When Hg substituting for Al in FeCoAl2 [P4/mmm] (under +2.25% of biaxial strain in the (001) plane, 5% Hg) is calculated with PBEsol, the density of states within about 0.4 eV of the Fermi level is 0.832 states/eV per atom, the spin polarisation near the Fermi level is -37.07 %, the net spin moment of the cell is 5.768 μB and the largest spin moment on one atom is 0.894 μB.
We ran r2SCAN on the (110) surface of barium polonide (BaPo) [Fm$\bar{3}$m] (10.0 Å thick film) and found that its surface energy is 0.51 J/m2.
When CoFe$_2$ [P$\bar{6}$m2] is calculated with LDA, the density of states within about 0.4 eV of the Fermi level is 1.602 states/eV per atom.
We ran LDA on the (010) surface of AuLaSSrTe$_2$ [Cmcm] (21.6 Å thick film) (remark: doubtful: it includes the strain energy of another functional's geometry) and found that its surface energy is 0.64 J/m2.
When the (010) surface of ordered Zr$_{0.5}$Ti$_{1.5}$N [Amm2] (3.5 Å thick film) is calculated with r2SCAN+SOC, the surface energy is 2.30 J/m2.
We ran SOGGA on a (11$\bar{2}$0)-oriented film of LaMg$_2$Sn$_2$Zn$_2$ (slab thickness of about 9 Å, indexed in the ordered cell, Mg atoms nearest the surface replaced with In) and found that its density of states within about 0.2 eV of the Fermi level is 0.335 states/eV per atom.
We ran HSE06 on Ba2HgP2 [Cmc21] and found that its volume is 30.6 Å³/atom.
When B$_6$C$_3$La$_2$Pu [R$\bar{3}$m] is calculated with LDA (remark: not the ground state), the calculated band gap is 0.00 eV.
We ran r2SCAN on Li substituting for V (7-fold site) in V5S4 [I4/m] (1 in 15) and found that its lattice constant a is 8.934 Å, its lattice constant c is 3.206 Å, its mean distance from the doped site to its 7 nearest neighbours is 2.479 Å and its change in volume per atom is 1.318 %.
When Sc3In2AlN6 [Pmm2] is calculated with LC-ωPBE, the calculated widest gap near the Fermi level is 7.416 eV and the calculated gap between filled and empty levels is 7.416 eV.
We ran PBEsol on Cd$_3$Hg$_3$S$_2$Te$_4$ [Pm] and found that its calculated gap between filled and empty levels is 0.000 eV.
We ran PET-OMat-S (machine-learned potential) on the (10-10) surface of Hf2VC3 [P-3m1] (5.5 Å film) and found that its surface energy is 2.75 J/m2.
When Fe substituting for Rh (13-fold site) in Mg5Rh6P [C2/m] (1 in 12) is calculated with r2SCAN, the density of states within about 0.4 eV of the Fermi level is 0.290 states/eV per atom, the spin polarisation near the Fermi level is -10.47 %, the net spin moment of the cell is 3.463 μB and the largest spin moment on one atom is 3.197 μB.
When Ru substituting for Fe in FeCoPt2 [Cmmm] (1 in 8) is calculated with r2SCAN, the density of states within about 0.4 eV of the Fermi level is 0.653 states/eV per atom, the spin polarisation near the Fermi level is -45.19 %, the net spin moment of the cell is 46.89 μB and the largest spin moment on one atom is 3.407 μB.
When the (11-20) surface of Sr2RhZn [R3m] (8.6 Å film) is calculated with r2SCAN+D3(BJ) (remark: doubtful), the density of states within about 0.2 eV of the Fermi level is 0.594 states/eV per atom.
When the (010) surface of BrHK$_2$O [P2$_1$/m] (8.4 Å thick film) is calculated with r2SCAN, the surface energy is 0.28 J/m2.